First-principles data

At the DFT-PBE level, Ga2AlPAs2 in Imm2, orthorhombic ((001) plane strained biaxially by +1%) shows a first-shell P bond distance (max.) of 2.413 angstrom and an out-of-plane strain ε_⊥ for the (001) orientation of -0.892 %.
At the DFT-PBEsol level, MnCoP in Pnma, orthorhombic ((100) plane strained biaxially by -1%) shows a first-shell P bond distance (max.) of 2.473 angstrom and an out-of-plane strain ε_⊥ for the (100) orientation of 0.981 %.
At the DFT-PBEsol level, NbPSe in Immm (+1% uniaxial strain along [010]) shows a first-shell P bond distance (max.) of 2.576 angstrom and a mean ε_trans of -0.276 %.
At the DFT-PBEsol level, PbSnPF in Amm2, orthorhombic (pressure: 1 GPa) shows a first-shell P bond distance (max.) of 2.795 angstrom and a volume change of -2.456 %.
According to DFT-PBEsol, GaAl2PAs2 in Cm (-0.75% biaxial strain in the (001) plane) has a first-shell P bond distance (max.) of 2.378 angstrom and an out-of-plane strain ε_⊥ for the (001) orientation of 0.603 %.
At the DFT-PBEsol level, sarcopside-type Ni3P2O8 in P21/c (at 3 GPa) shows a first-shell P bond distance (max.) of 1.606 angstrom and a volume change of -2.533 %.
According to DFT-PBE, ordered In0.8Al0.2P in Imm2, orthorhombic (pressure: 6 GPa) has a first-shell P bond distance (max.) of 2.519 angstrom and a volume change of -7.481 %.
At the DFT-PBEsol level, ordered Pt5Ga0.5Al0.5P in Pmmm, orthorhombic (under uniaxial strain of +3% in the [100] direction) shows a first-shell P bond distance (max.) of 2.478 angstrom and a mean ε_trans of -1.096 %.
According to DFT-PBE, Sb2AsPO10 in C2, monoclinic (under uniaxial strain of -0.75% in the [001] direction) has a first-shell P bond distance (max.) of 1.560 angstrom and a mean ε_trans of 0.056 %.
At the DFT-PBE level, Au4PbGeP4 in Amm2, orthorhombic ((010) plane strained biaxially by +2.25%) shows a first-shell P bond distance (max.) of 2.415 angstrom and an out-of-plane strain ε_⊥ for the (010) orientation of -1.454 %.
At the DFT-PBEsol level, B5NP4 in Cm, monoclinic (under uniaxial strain of -2% in the [010] direction) shows a first-shell P bond distance (max.) of 1.998 angstrom and a mean ε_trans of 0.243 %.
At the DFT-PBE level, ordered Ga0.75Al0.25P0.75As0.25 in Amm2, orthorhombic (under uniaxial strain of -2.4% in the [100] direction) shows a first-shell P bond distance (max.) of 2.410 angstrom and a mean ε_trans of 0.529 %.